GGA-PBEsol gives M'-yttrium tantalate in P2/c an average distance from Ta to its 4 nearest neighbors of 1.930 Å. GGA-PBEsol predicts that LaO<sub>8</sub>Ta<sub>2</sub>Y in C2 has an average distance from Ta to its 4 nearest neighbors of 1.914 Å.